Calculated properties

| Compound | Case | Theory | Remark | Log10 of the uptake rate on Cu(111) over that on SiOCH (250 °C) | Log10 of the uptake rate on Cu(111) over that on SiOCH (400 °C) | Log10 of the uptake rate on Cu(111) over that on SiOCH (550 °C) |
|---|---|---|---|---|---|---|
| bare Cu(111) vs. methylated amorphous SiO2 standing in for SiOCH, σ(Si-CH3) = 2.8 nm⁻², σ(OH) = 1.4 nm⁻² | initial uptake of SiH2I2 with no inhibitor, gas-phase precursor at a pressure of 10 Pa | transition-state theory on optB88-vdW//r2SCAN+rVV10 (no better than guessing on published processes) | r2SCAN+rVV10 missed its lab check on sticking probabilities; first steps on ideal surfaces, not a film's selectivity; one patch of a glass that a learned potential made; the slab may have a lower form; this approach missed its lab check on selectivity; uptake on Cu(111) may be too high | 8.3 | 7.7 | 7.3 |